Si-terminated tetragonal MoSi2(112) with one Mo atom 5.0 Å below the surface replaced by S, S moves off-site on relaxation by rev-vdW-DF2 (remark: this method missed its lab check on pure metals) -> substitution energy (S taken from gaseous H2S minus H2, Mo returned to solid Mo) 4.45 eV
As in place of one Si atom 1.9 Å below the Si-terminated NbSi2(10-12) surface by r2SCAN+rVV10 on rescaled rev-vdW-DF2 geometries (remark: the same calculation in rev-vdW-DF2 missed its lab check on pure metals) -> substitution energy (As taken from gaseous AsH3 minus 3/2 H2, Si returned to solid Si) -0.49 eV, segregation energy (from the like site 4.1 Å deep, negative if this site is favored) -0.09 eV
substitutional tin on an tantalum site in a-Cu50Ta50, unweighted average over sites by PBEsol on r2SCAN geometries (remark: not checked against measurements; a learned potential made the glass; only 2 sites gave a value) -> substitution energy (against bulk Sn and bulk Ta) 0.09 eV
Hf_Si in TaSi2(10-12) (Si termination, depth 0.4 Å) by rev-vdW-DF2 (remark: this method missed its lab check on pure metals) -> substitution energy (Hf taken from solid Hf, Si returned to solid Si) 0.85 eV, segregation energy (from the like site 4.2 Å deep, negative if this site is favored) -0.67 eV
one ruthenium atom incorporated on the nickel sublattice of NiSi at 3.3 Å below the Ni/Si-terminated (010) face, lattice constants ordered b < a < c by r2SCAN+rVV10 on rescaled rev-vdW-DF2 geometries (remark: the same calculation in rev-vdW-DF2 missed its lab check on pure metals) -> substitution energy (Ru taken from solid Ru, Ni returned to ferromagnetic solid Ni) 0.04 eV, segregation energy (from the like site 5.0 Å deep, negative if this site is favored) -0.02 eV
one titanium atom incorporated on the cobalt sublattice of CoSi at 3.0 Å below the Co/Si-terminated (100) face by rev-vdW-DF2 (remark: this method missed its lab check on pure metals; the clean slab may be magnetic) -> substitution energy (Ti taken from solid Ti, Co returned to ferromagnetic solid Co) 0.85 eV
Ge_Si in CoSi2(111) (Si termination, depth 6.1 Å) by BEEF-vdW on rescaled rev-vdW-DF2 geometries (remark: the same calculation in rev-vdW-DF2 missed its lab check on pure metals; the thin clean slab is slightly more stable with its upper planes slid) -> substitution energy (Ge taken from solid Ge, Si returned to solid Si) 0.75 eV
As_Ti in TiSi2(131) (C54 phase, Si/Ti termination, site depth 2.8 Å), a < b < c setting, As relaxes off-site by r2SCAN+rVV10 on rescaled rev-vdW-DF2 geometries (remark: the same calculation in rev-vdW-DF2 missed its lab check on pure metals; metastable, as a structure with a displaced host atom lies lower) -> substitution energy (As taken from gaseous AsH3 minus 3/2 H2, Ti returned to solid Ti) 3.64 eV, segregation energy (from the like site 4.6 Å deep, negative if this site is favored) -0.08 eV
Hf in place of one Ru atom 4.3 Å below the Al-terminated RuAl(100) surface by RPBE on rescaled rev-vdW-DF2 geometries (remark: the same calculation in rev-vdW-DF2 missed its lab check on pure metals) -> substitution energy (Hf taken from solid Hf, Ru returned to solid Ru) 0.15 eV
Ag in place of one Rh atom 4.0 Å below the Rh(110) surface by r2SCAN+rVV10 on rescaled rev-vdW-DF2 geometries (remark: the same calculation in rev-vdW-DF2 missed its lab check on pure metals) -> substitution energy (Ag taken from solid Ag, Rh returned to solid Rh) 1.06 eV, segregation energy (from the like site 5.2 Å deep, negative if this site is favored) -0.05 eV
As replacing one Si atom at a depth of 3.1 Å in Ni-terminated δ-Ni2Si(100), lattice constants ordered b < a < c by BEEF-vdW on rescaled rev-vdW-DF2 geometries (remark: the same calculation in rev-vdW-DF2 missed its lab check on pure metals; the clean slab may be magnetic; run without spin, though it may be magnetic) -> substitution energy (As taken from gaseous AsH3 minus 3/2 H2, Si returned to solid Si) 0.36 eV
Br_Si in IrSi(011) (Si termination, depth 2.7 Å), lattice constants ordered b < a < c by rev-vdW-DF2 (remark: this method missed its lab check on pure metals; a whole plane shifted sideways, so it may depend on the slab's size) -> substitution energy (Br taken from gaseous HBr minus ½ H2, Si returned to solid Si) 4.37 eV